Computed values

ZrPtGa [P-62m] (r2SCAN structure) was studied in HSE06 + Boltzmann transport with a constant mean free path (remark: not checked against measurements), where its transverse orbital magnetoresistance Δρ/ρ at Bλ = 100 T nm (averaged over three axes) equals 1.2 %, its transverse orbital magnetoresistance Δρ/ρ at Bλ = 1000 T nm (averaged over three axes) equals 49 %, its three-axis-averaged longitudinal orbital magnetoresistance at Bλ = 100 T·nm equals 0.92 % and its three-axis-averaged longitudinal orbital magnetoresistance at Bλ = 1000 T·nm equals 28 %.
Within LAK + Boltzmann transport with a constant mean free path, CaTl$_3$ [#221] (geometry optimized at the r²SCAN level) (remark: not checked against measurements) is found to have a transverse orbital magnetoresistance Δρ/ρ at Bλ = 100 T nm (averaged over three axes) of 2.2 %, a transverse orbital magnetoresistance Δρ/ρ at Bλ = 1000 T nm (averaged over three axes) of 50 %, a three-axis-averaged longitudinal orbital magnetoresistance at Bλ = 100 T·nm of 1.1 % and a three-axis-averaged longitudinal orbital magnetoresistance at Bλ = 1000 T·nm of 17 %.
Within HSE06 + Boltzmann transport with a constant mean free path, Hf$_2$Cd [#139] (geometry optimized at the r²SCAN level) (remark: not checked against measurements) is found to have a transverse orbital magnetoresistance Δρ/ρ at Bλ = 100 T nm (averaged over three axes) of 2.0 %, a transverse orbital magnetoresistance Δρ/ρ at Bλ = 1000 T nm (averaged over three axes) of 71 %, a three-axis-averaged longitudinal orbital magnetoresistance at Bλ = 100 T·nm of 1.0 % and a three-axis-averaged longitudinal orbital magnetoresistance at Bλ = 1000 T·nm of 17 %.
Within LAK + Boltzmann transport with a constant mean free path, ZrGe2 [Cmcm] (r2SCAN structure, axes c < a < b) (remark: not checked against measurements) is found to have a transverse orbital magnetoresistance Δρ/ρ at Bλ = 100 T nm (averaged over three axes) of 2.6 %, a transverse orbital magnetoresistance Δρ/ρ at Bλ = 1000 T nm (averaged over three axes) of 66 %, a three-axis-averaged longitudinal orbital magnetoresistance at Bλ = 100 T·nm of 1.5 % and a three-axis-averaged longitudinal orbital magnetoresistance at Bλ = 1000 T·nm of 35 %.
1T-TiSe$_2$ [#164] (geometry optimized at the r²SCAN level) was studied in LAK + Boltzmann transport with a constant mean free path (remark: not checked against measurements; without dispersion, so weakly bound layers or chains may lie too far apart; it has a gap, or nearly one, in some functional, so may be no metal; the lattice has imaginary phonons at 295 K in one or more functionals), where its transverse orbital magnetoresistance Δρ/ρ at Bλ = 100 T nm (averaged over three axes) equals 2.9 %, its transverse orbital magnetoresistance Δρ/ρ at Bλ = 1000 T nm (averaged over three axes) equals 140 %, its three-axis-averaged longitudinal orbital magnetoresistance at Bλ = 100 T·nm equals 0.64 % and its three-axis-averaged longitudinal orbital magnetoresistance at Bλ = 1000 T·nm equals 14 %.
KRh$_2$As$_2$ [#139] (geometry optimized at the r²SCAN level) was studied in HSE06 + Boltzmann transport with a constant mean free path (remark: not checked against measurements), where its transverse orbital magnetoresistance Δρ/ρ at Bλ = 100 T nm (averaged over three axes) equals 0.99 %, its transverse orbital magnetoresistance Δρ/ρ at Bλ = 1000 T nm (averaged over three axes) equals 38 %, its three-axis-averaged longitudinal orbital magnetoresistance at Bλ = 100 T·nm equals 0.18 % and its three-axis-averaged longitudinal orbital magnetoresistance at Bλ = 1000 T·nm equals 8.0 %.
YPdIn [#189] (geometry optimized at the r²SCAN level) was studied in HSE06 + Boltzmann transport with a constant mean free path (remark: not checked against measurements), where its transverse orbital magnetoresistance Δρ/ρ at Bλ = 100 T nm (averaged over three axes) equals 3.0 %, its transverse orbital magnetoresistance Δρ/ρ at Bλ = 1000 T nm (averaged over three axes) equals 59 %, its three-axis-averaged longitudinal orbital magnetoresistance at Bλ = 100 T·nm equals 1.3 % and its three-axis-averaged longitudinal orbital magnetoresistance at Bλ = 1000 T·nm equals 19 %.
W5Si3-type V$_5$Si$_3$ (geometry optimized at the r²SCAN level) was studied in PBEsol + Boltzmann transport with a constant mean free path (remark: not checked against measurements), where its transverse orbital magnetoresistance Δρ/ρ at Bλ = 100 T nm (averaged over three axes) equals 4.6 %, its transverse orbital magnetoresistance Δρ/ρ at Bλ = 1000 T nm (averaged over three axes) equals 83 %, its three-axis-averaged longitudinal orbital magnetoresistance at Bλ = 100 T·nm equals 1.9 % and its three-axis-averaged longitudinal orbital magnetoresistance at Bλ = 1000 T·nm equals 25 %.
CaPd2As2 [I4/mmm] (r2SCAN structure) was studied in r²SCAN + spin-orbit coupling + Boltzmann transport with a constant mean free path (remark: not checked against measurements), where its transverse orbital magnetoresistance Δρ/ρ at Bλ = 100 T nm (averaged over three axes) equals 0.47 %, its transverse orbital magnetoresistance Δρ/ρ at Bλ = 1000 T nm (averaged over three axes) equals 19 %, its three-axis-averaged longitudinal orbital magnetoresistance at Bλ = 100 T·nm equals 0.20 % and its three-axis-averaged longitudinal orbital magnetoresistance at Bλ = 1000 T·nm equals 9.3 %.
Within PBEsol + Boltzmann transport with a constant mean free path, Hf$_2$S [#194] (geometry optimized at the r²SCAN level) (remark: not checked against measurements) is found to have a transverse orbital magnetoresistance Δρ/ρ at Bλ = 100 T nm (averaged over three axes) of 0.47 %, a transverse orbital magnetoresistance Δρ/ρ at Bλ = 1000 T nm (averaged over three axes) of 22 %, a three-axis-averaged longitudinal orbital magnetoresistance at Bλ = 100 T·nm of 0.10 % and a three-axis-averaged longitudinal orbital magnetoresistance at Bλ = 1000 T·nm of 4.1 %.
Within r²SCAN + spin-orbit coupling + Boltzmann transport with a constant mean free path, Al8Mo3 [C2/m] (r2SCAN structure, axes b < a < c) (remark: not checked against measurements; its Fermi surface is small, so slight doping could change this greatly; it has a gap, or nearly one, in some functional, so may be no metal) is found to have a transverse orbital magnetoresistance Δρ/ρ at Bλ = 100 T nm (averaged over three axes) of 3.6 %, a transverse orbital magnetoresistance Δρ/ρ at Bλ = 1000 T nm (averaged over three axes) of 190 %, a three-axis-averaged longitudinal orbital magnetoresistance at Bλ = 100 T·nm of 0.58 % and a three-axis-averaged longitudinal orbital magnetoresistance at Bλ = 1000 T·nm of 4.9 %.
Ti$_6$Si$_2$B [#189] (geometry optimized at the r²SCAN level) was studied in PBEsol + Boltzmann transport with a constant mean free path (remark: not checked against measurements), where its transverse orbital magnetoresistance Δρ/ρ at Bλ = 100 T nm (averaged over three axes) equals 0.44 %, its transverse orbital magnetoresistance Δρ/ρ at Bλ = 1000 T nm (averaged over three axes) equals 24 %, its three-axis-averaged longitudinal orbital magnetoresistance at Bλ = 100 T·nm equals 0.23 % and its three-axis-averaged longitudinal orbital magnetoresistance at Bλ = 1000 T·nm equals 11 %.